DFT results

1. short-circuited W(110)/Pca2_1-Hf0.5Zr0.5O2(001)/W(110) heterostructure, 8 cation planes thick, ordered alloy, bcc W strained to fit the film, abrupt single-domain model, polarization counted from cubic fluorite, with Ta in place of the metal of the electrode's first plane at its top interface, polarized away from the top interface: r2SCAN+rVV10 (remark: the same calculation in HSE06 missed its lab check) φBn at the interface where P points from the electrode into the film 1.37 eV, EC − EF at the interface that the polarisation points towards 2.04 eV, hole barrier Φh at the interface with negative bound polarization charge 3.25 eV, EF − EV at the interface that the polarisation points towards 2.59 eV
2. short-circuited Pt/o-Hf0.5Zr0.5O2/Pt heterostructure (polar Pca2_1 phase, all layers (111)-oriented), 6 cation planes thick, ordered alloy, fcc Pt strained to fit the film, abrupt single-domain model, polarization counted from cubic fluorite, with 1 O added for each outermost cation at its top interface, polarized toward the top interface: PBEsol on r2SCAN+rVV10 geometries (remark: the same calculation in HSE06 missed its lab check; an electrode reconstructed) φBn at the interface where P points from the electrode into the film 2.29 eV, EC − EF at the interface that the polarisation points towards 2.94 eV, hole barrier Φh at the interface with negative bound polarization charge 1.76 eV, EF − EV at the interface that the polarisation points towards 1.11 eV